DFT results

Q: What does r²SCAN give for a neutral V vacancy in VHfNbC3 [P3m1] (24-atom cell) (remark: doubtful: the average over energy may be far from the value at the Fermi level itself, and can even change the other way)?
A: The average DOS within approximately ±0.4 eV of the Fermi level is 0.300 states/eV per atom.

Task: estimate the HSE result for a substitutional Mo impurity at the Nb site in CaNb2Ru3 [P4/mmm] (1 in 8).
Answer: average DOS within approximately ±0.4 eV of the Fermi level 0.475 states/eV per atom

Q: What does HSE12 give for SrCa3Zn8 [P3m1]?
A: The average DOS within approximately ±0.4 eV of the Fermi level is 0.350 states/eV per atom.

Task: estimate the GGA-PBEsol result for a substitutional Sn impurity at the Al site (site 1 of 2) in Al3O2Sc9 [P-3m1] (1 in 6).
Answer: average DOS within approximately ±0.4 eV of the Fermi level 0.857 states/eV per atom

Q: What does r²SCAN give for a neutral Sr-site vacancy (8-fold site) in O5Sr2Ti2 [P4/mmm] (36-atom cell)?
A: The average DOS within approximately ±0.4 eV of the Fermi level is 0.355 states/eV per atom.

Q: What does HISS give for Fe3Ni4Pt [R-3m] (remark: doubtful: the cells may be in different spin or electronic states, so their differences needn't come from the stated change)?
A: The average DOS within approximately ±0.4 eV of the Fermi level is 0.281 states/eV per atom, the spin polarization P close to the Fermi level is -45.03 % and the largest local magnetic moment (spin contribution) is 3.352 μB.

Task: estimate the r2SCAN+rVV10 result for Al11GaNi8Pt4 [I4/mmm].
Answer: average DOS within approximately ±0.4 eV of the Fermi level 0.388 states/eV per atom

Q: What does r2SCAN+D3(BJ) give for a neutral O-site vacancy (next to 1 Ir) in Bi2IrLiO6 [R3] (30-atom cell)?
A: The average DOS within approximately ±0.4 eV of the Fermi level is 0.420 states/eV per atom.

Task: estimate the SOGGA11 result for a neutral Ti-on-Mo antisite (site 2 of 3) in Hf2TiMo3N6 [P1] (36-atom cell).
Answer: average DOS within approximately ±0.4 eV of the Fermi level 0.327 states/eV per atom

Q: What does HSE give for a neutral Ba-on-Sr antisite in BaSr2Ag6 [P6/mmm] (27-atom cell)?
A: The average DOS within approximately ±0.4 eV of the Fermi level is 0.345 states/eV per atom.

Q: What does SG4 give for a neutral La-site vacancy in Ga4LaNiRh2 [R-3m] (32-atom cell)?
A: The average DOS within approximately ±0.4 eV of the Fermi level is 0.479 states/eV per atom.

Q: What does HSE03 give for a neutral Sn-site vacancy (6-fold site) in SSnTe [Imma] (36-atom cell)?
A: The average DOS within approximately ±0.4 eV of the Fermi level is 0.110 states/eV per atom.

Task: estimate the GGA-PBEsol result for a neutral As-site vacancy in As3Bi [R-3m] (32-atom cell).
Answer: average DOS within approximately ±0.4 eV of the Fermi level 0.261 states/eV per atom

Q: What does r²SCAN give for In substituting for Pd in PdSnF6 [P-31c] (1 in 6)?
A: The average DOS within approximately ±0.4 eV of the Fermi level is 0.498 states/eV per atom.

Q: What does HSE give for a neutral Pt-site vacancy (next to 6 Mg and 6 Pt) in MgPt2 [I41/amd] (24-atom cell)?
A: The average DOS within approximately ±0.4 eV of the Fermi level is 0.327 states/eV per atom.

Q: What does r²SCAN give for a substitutional Mo impurity at the Ta site in SiTaW [Pnma] (1 in 8)?
A: The average DOS within approximately ±0.4 eV of the Fermi level is 0.565 states/eV per atom.

Task: estimate the GGA-PBEsol result for a substitutional Cr impurity at the Mo site (site 1 of 4) in CMo4N4Ta [P3m1] (6.25% Cr).
Answer: average DOS within approximately ±0.4 eV of the Fermi level 0.404 states/eV per atom, spin polarization P close to the Fermi level 8.25 %, total spin moment per cell 1.735 μB and largest local magnetic moment (spin contribution) 1.676 μB

Task: estimate the SOGGA result for a substitutional Hf impurity at the Zr site (14-fold site) in MgNZr6 [P-1] (1 in 18).
Answer: average DOS within approximately ±0.4 eV of the Fermi level 0.978 states/eV per atom

Task: estimate the r²SCAN result for B6Hf2Sc [P-31m].
Answer: average DOS within approximately ±0.4 eV of the Fermi level 0.163 states/eV per atom

Q: What does rVV10 give for InPbTe [C2/m]?
A: The average DOS within approximately ±0.4 eV of the Fermi level is 0.311 states/eV per atom.

Task: estimate the r2SCAN+SOC result for Ir11Nb4Ta [P4/mmm] (middle pair).
Answer: average DOS within approximately ±0.4 eV of the Fermi level 0.502 states/eV per atom

Q: What does r²SCAN give for Ca4In3 [R-3]?
A: The average DOS within approximately ±0.4 eV of the Fermi level is 0.474 states/eV per atom.

Q: What does HSE give for BiNi2Sc5 [I4/mcm]?
A: The average DOS within approximately ±0.4 eV of the Fermi level is 0.715 states/eV per atom.

Task: estimate the AM05 result for a neutral Co antisite on the Yb site in cubic Laves phase Co2Yb (24-atom cell) (remark: 4f moments left out).
Answer: average DOS within approximately ±0.4 eV of the Fermi level 1.280 states/eV per atom, spin polarization P close to the Fermi level -67.23 %, total spin moment per cell 22.71 μB and largest local magnetic moment (spin contribution) 1.822 μB

Task: estimate the GGA-PBEsol result for Cu5Pt7 [C2].
Answer: average DOS within approximately ±0.4 eV of the Fermi level 0.913 states/eV per atom

Q: What does HSE give for a neutral Sn interstitial in Hf2Sn2S5Te3 [Cm] (36-atom cell)?
A: The average DOS within approximately ±0.4 eV of the Fermi level is 0.174 states/eV per atom.

Q: What does OFR2 give for a neutral Pd-site vacancy (site 1 of 5) in NbPd14Sc [P4/mmm] (32-atom cell)?
A: The average DOS within approximately ±0.4 eV of the Fermi level is 1.035 states/eV per atom.

Task: estimate the HSE result for a substitutional Zr impurity at the Cu site in Cu2La2O5 [Pbam] (1 in 8).
Answer: average DOS within approximately ±0.4 eV of the Fermi level 0.154 states/eV per atom

Q: What does HSE give for a substitutional Mo impurity at the Ru site in N2Ru [Pnnm] (1 in 8)?
A: The average DOS within approximately ±0.4 eV of the Fermi level is 0.204 states/eV per atom.

Q: What does OFR2 give for FeIrV6 [Pm-3]?
A: The average DOS within approximately ±0.4 eV of the Fermi level is 0.774 states/eV per atom.

Q: What does optB86b-vdW give for a neutral Pt-site vacancy (8-fold site) in GaPt3Sc4 [R-3m] (32-atom cell)?
A: The average DOS within approximately ±0.4 eV of the Fermi level is 0.667 states/eV per atom.

Task: estimate the GGA-PBEsol result for a substitutional As impurity at the Te site in MnPd2Te4 [I41/amd] (1 in 16).
Answer: average DOS within approximately ±0.4 eV of the Fermi level 0.640 states/eV per atom, spin polarization P close to the Fermi level -12.29 %, total spin moment per cell 9.851 μB and largest local magnetic moment (spin contribution) 3.026 μB